DFT results

r2SCAN with half a core hole predicts that an O atom (neighbours Zn at 1.89 Å (which has 4 O), Zn at 1.96 Å (4 O), In at 2.09 Å (5 O), Zn at 2.19 Å (5 O); 2.5 Å from the defect) at an O vacancy (charge +2; the missing O was bonded to 3 In and 1 Zn; nearest metals In at 2.1 Å, In at 2.4 Å, Zn at 2.5 Å, In at 2.8 Å and Zn at 3.1 Å) in amorphous multicomponent oxide with In, Ga and Zn cations in a mole ratio of 2:1:1 (1 eV broadening, energy scale calibrated to ZnO's measured peak) (remark: such values missed their lab check; a learned potential made the glass; includes a lasting rearrangement of the glass) has a peak energy of the O K-edge absorption (5th of 5 peaks) of 546.8 eV.
RPBE predicts that F segregated to the coincidence interface between Mo(110) and N-terminated wurtzite AlN(000-1) (one solute atom per 0.84 nm², matched at 6:5 surface cells, rotated by 19.5°, AlN strained by 1.4% and -0.6%) (remark: not checked against measurements; an idealized interface, with no sites tried inside the AlN) has a segregation energy from a substitutional site in bulk Mo (negative if bound) (most stable site) of -3.13 eV.
r2SCAN+rVV10 predicts that an isolated slab with 3 metal-atom layers built from bulk P21/c ZrO2 in the (011) orientation (bare) (remark: not checked against measurements) has a surface energy (mean of both faces) of 1.9 J/m2, an energy relative to the bulk monoclinic (P21/c) phase of 1490.1 meV per cation and a magnitude of the difference between its faces' vacuum levels of 0.65 eV.
r²SCAN gives a Ga atom (bonded to 4 O; 2.35 Å from the defect) at interstitial H (charge +1; as a hydroxyl; nearest metals Ga at 2.4 Å, In at 2.6 Å, In at 2.9 Å, In at 3.1 Å and In at 3.3 Å) in amorphous multicomponent oxide with In, Ga and Zn cations in a mole ratio of 10:1:1 (remark: such values missed their lab check; a learned potential made the glass; includes a lasting rearrangement of the glass) a quadrupole coupling C_Q of ⁷¹Ga of 18.5 MHz and a field-gradient asymmetry η of 0.59.
GGA-PBEsol gives F(i) in alpha-quartz GeO2 (in the lowest form on its migration path) (remark: a rival form or path lies close; not checked against measurements) a relaxation volume (charge -1, Fermi level at the valence band top) of 16.1 Å³ and a relaxation volume (charge -1, Fermi level at the conduction band bottom) of 11.1 Å³.
r²SCAN gives the F-43m phase of GaAs with Ge-for-Ga substitution at 6.25% of the Ga positions (doping level 1.4×10²¹ cm⁻³) (periodic array of neutral dopants, at the undoped r2SCAN lattice, no spin-orbit coupling) (remark: not checked against measurements; the band is ill-defined at some k-points) a spectral weight kept by the unfolded band (at the Fermi surface) of 53 %, a share of the band on Ge (at the Fermi surface) of 18 % and a share of the band on the replaced atom before doping (at the Fermi surface) of 3.7 %.
RPBE gives Cd on Al's site in B2 NiAl (Pm-3m) (remark: not checked against measurements) a relaxation volume of 7.1 Å³, a slope of the formation energy with tensile biaxial strain in the (001) plane of -46 meV/% and a slope of the formation energy with tensile strain under uniaxial stress along [100] of -14 meV/%.
r2SCAN+rVV10 gives the polar Pca2₁ phase of ZrO2 with 12.5 cat.% Sc and 12.5 cat.% Ta (stress-free, one quasi-random Zr24Sc4Ta4O64 cell, lowest unconstrained path found for polarization reversal in 32 formula units) (remark: the saddle is unconfirmed) a volume per cation site (at the transition state) of 33.21 Å³ and a computed band gap (at the transition state) of 4.1 eV.